First-principles data

Task: estimate the r2SCAN result for MgRhCuGa (Pmmm).
Answer: density of states within about 0.2 eV of the Fermi energy 0.439 states/eV per atom, average Fermi velocity 5.829 10⁵ m/s, free-carrier plasma energy averaged over all directions 6.276 eV and directionally averaged resistivity–mean free path product 9.537 10⁻¹⁶ Ω m²

Task: estimate the SevenNet-l3i5 (machine-learned potential) result for MnSc2O (R3m, rhombohedral) (remark: doubtful: it relaxed to a cell whose proportions differ from the given one's by over 8%).
Answer: mean atomic volume 18.4 Å³/atom

Task: estimate the HSE06 result for Cs3RbAs4H4 (P1, triclinic) (at 3 GPa).
Answer: lowest zone-centre optic mode frequency (negative when imaginary) 44.43 cm-1

Q: What does SCAN give for TaPt2 (I4/mmm, tetragonal)?
A: The density of states within about 0.2 eV of the Fermi energy is 0.369 states/eV per atom and the average Fermi velocity is 5.565 10⁵ m/s.

Task: estimate the r2SCAN result for Rb2BiSbO4 (C2).
Answer: effective mass of electrons 0.89 m_e

Task: estimate the HSE06 result for InB5P4As2 (P3m1, trigonal).
Answer: formation energy per atom -0.24 eV/atom

Q: What does rMS-RPBEl give for LiZn2AlO4 (I-42m, tetragonal)?
A: The formation energy per atom is -1.92 eV/atom.

Q: What does PET-MAD-S 1.6 (machine-learned potential) give for AgIn2AsTe2 (I-4m2)?
A: The lowest zone-centre optic mode frequency (negative when imaginary) is 30.87 cm-1.